{"compound": "α-beryllia", "system": "Ge_Be defect", "method": "DFT (r2SCAN)", "nearest-neighbour Ge–O distance, charge state -1 [angstrom]": 2.02, "germanium displacement from the lattice site in the -1 charge state [angstrom]": 0.28, "nearest-neighbour Ge–O distance, charge state -2 [angstrom]": 2.04, "germanium displacement from the lattice site in the -2 charge state [angstrom]": 0.32, "nearest-neighbour Ge–O distance, charge state -3 [angstrom]": 2.04, "germanium displacement from the lattice site in the -3 charge state [angstrom]": 0.44}
{"compound": "amorphous HfO₂ with 6.7 OH per 100 Å² of surface", "system": "reaction O-H* + Hf(NMe2)4 → O-Hf(NMe2)3* + HNMe2 (Hf(NMe2)4 = tetrakis(dimethylamido)hafnium) at a full inhibitor layer of 1,3-dimethylimidazol-2-ylidene (bound by IMe + H* → C5H9N2*; 0.8 per nm²), 1.19 nm² cell, gas at 10 Pa", "method": "transition-state theory on ωB97M-V//r2SCAN+rVV10", "remark": "not checked against measurements; crowded by its periodic images; one patch of a glass that a learned potential made; with estimated vibrations", "log10 of the net rate per site in s⁻¹ at 150 °C, ignoring competing reactions": 4.1, "log10 of the net rate per site in s⁻¹ at 250 °C, ignoring competing reactions": 4.1, "log10 of the net rate per site in s⁻¹ at 350 °C, ignoring competing reactions": 4.0}
{"compound": "Pca2₁ Hf₀.₅Zr₀.₅O₂ with 6.25% Ge on the cation sites", "system": "clamped to the polar phase's (111) plane at 0% biaxial strain, in its own lowest orientation, one quasi-random Hf15Zr15Ge2O64 cell", "method": "HSE06 on r2SCAN+rVV10 geometries", "remark": "not checked against measurements", "energy referenced to the polar Pca21 film [meV per formula unit]": 0.0}
{"compound": "beta-LiSn", "space_group": "I41/amd", "system": "r2SCAN structure", "method": "HSE06 + Boltzmann transport with a constant mean free path", "remark": "the same calculation in r2SCAN missed its lab check", "nH(295 K) from the magnitude of the mean Hall coefficient [×10²² cm⁻³]": 1.22, "μH/λ at 295 K (mean free path λ in nm) [cm2/V·s]": 2.55}
{"compound": "amorphous In-Ga-Zn-O (In:Ga:Zn = 10:1:1)", "system": "O atom (bonded to 4 In at 2.20 to 2.44 Å), defect-free, quenched sample 2", "method": "r2SCAN with semicore states", "remark": "such values missed their lab check; a learned potential made the glass; the sign means little, as η is near 1", "oxygen-17 quadrupolar coupling C_Q [MHz]": 2.63}
{"compound": "Ag_4 cluster on the bare TiN(111) surface with Ti as the outermost layer", "system": "unreacted with the surface", "method": "r2SCAN+rVV10", "remark": "this method missed its lab check; a larger cell may hold a lower, longer shape; the program warned about an electronic state; the slab's magnetism may be an artefact", "energy of the heaped or upright form less the flat-lying form [eV]": 1.25}
{"compound": "bare IrO₂(110) surface", "system": "etch step Cl2(g) → 2 Cl (each on 1 Ir) (Cl2 breaking its Cl-Cl bond), 1.20 nm² cell", "method": "RPBE//r2SCAN+rVV10", "remark": "not checked against measurements", "pre-reaction adsorption energy, negative for a bound state [eV]": -0.73}
{"compound": "the gas-phase dissociative electron attachment e⁻ + ZrCp(NH2)2 → Zr(NH2)2⁻ + Cp", "method": "PBE0-D3(BJ)//ωB97X-D3(BJ)", "remark": "not checked against measurements", "0 K thermochemical limit for the reaction [eV]": 4.08}
{"compound": "the aqueous equilibrium [Ge(OH)4] + C2H2O4 ⇌ [Ge(C2O4)(OH)2(H2O)2]", "system": "ligand, in any protonation state: oxalate", "method": "PBE0-D3(BJ)/SMD//B3LYP-D4 with 12 explicit outer waters", "remark": "not checked against measurements, and ωB97M-V/SMD's mean absolute error on binding constants is 1.8 log units", "log K at 25 °C": 2.6}
{"compound": "gaseous Al(EtCp)", "system": "10 Pa in 100 Pa of N2", "method": "unimolecular rate theory on PBE0-D3(BJ)", "remark": "the same calculation in ωB97M-V missed its lab check on main-group rates", "lg(k_upper / s⁻¹) at 100 °C, one-step unimolecular decomposition, sum over channels": -22.7, "lg(k_upper / s⁻¹) at 200 °C, one-step unimolecular decomposition, sum over channels": -14.9, "lg(k_upper / s⁻¹) at 300 °C, one-step unimolecular decomposition, sum over channels": -9.4, "lg(k_upper / s⁻¹) at 400 °C, one-step unimolecular decomposition, sum over channels": -5.3, "temperature for an upper-limit total one-step unimolecular decomposition rate of 0.01 s⁻¹ [°C]": 510}
{"compound": "platinum cluster (n = 5) on a bare TaC(100) substrate", "system": "unreacted with the surface", "method": "RPBE", "remark": "the same calculation in r2SCAN+rVV10 missed its lab check; a larger cell may hold a lower, longer shape", "energy of the heaped or upright form less the flat-lying form [eV]": -0.47}
{"compound": "polar Pca2₁ phase of ZrO₂ with 12.5 cat.% Fe and compensating vacancies on 3.12% of O sites", "system": "stress-free, one quasi-random Zr28Fe4O62 cell", "method": "DFT (LDA)", "remark": "not checked against measurements", "lattice parameter a [angstrom]": 5.200, "b-axis lattice parameter [angstrom]": 4.999, "lattice constant c [angstrom]": 5.028}
{"compound": "OsAl as a non-crystalline solid", "system": "melt-quenched, atoms at rest", "method": "PBEsol + Kubo-Greenwood", "remark": "the same calculation in r2SCAN missed its lab check on glasses; a learned potential made the glass", "residual dc resistivity [uOhm cm]": 223}
{"compound": "MgCp2 adsorbed on bare AlN(10-10)", "system": "coverage 1.08 per nm², intact", "method": "rev-vdW-DF2//r2SCAN+rVV10", "remark": "not checked against measurements; partly dissociated, with a bond stretched by over 18%", "E_ads (negative for stable adsorption) [eV]": -3.21}
{"compound": "gas-phase dissociation SiMe3(tBu) → SiMe3 + tBu", "method": "r2SCAN-D4//ωB97X-D3(BJ)", "remark": "not checked against measurements", "ΔE_diss(0 K) [eV]": 3.10}
{"compound": "gaseous butylamine (BuNH2)", "system": "C atom (bonded to 2 H, N and C), isolated molecule", "method": "r2SCAN ΔSCF on r2SCAN+rVV10 geometries", "C 1s XPS binding energy on the vacuum scale with single-line experimental calibration [eV]": 291.27, "C 1s core-level shift with respect to C bound to 4 H atoms in gaseous CH₄ [eV]": 0.42, "C 1s CLS in the initial-state approximation, relative to C bonded to 4 H in an isolated CH₄ molecule [eV]": 1.08, "C 1s core-level shift minus its initial-state part, relative to C bonded to 4 H in gas-phase CH₄ [eV]": -0.66}